Computed values

Q: What does r2SCAN give for the (10-12) intermetallic TbScAgGa3 surface (space group P3m1)?
A: The surface energy is 1.25 J/m2.

Q: What does r2SCAN give for the (010) Sc2 Si1 Te1 surface (space group Cmcm)?
A: The surface energy is 0.10 J/m2.

Q: What does r2SCAN give for the (401) intermetallic Sr5Al6 surface (space group C2/m)?
A: The surface energy is 0.60 J/m2.

Task: estimate the r2SCAN result for a (211)-oriented surface of Zr3Si2 (zirconium silicide) (space group P4/mbm).
Answer: surface energy 1.98 J/m2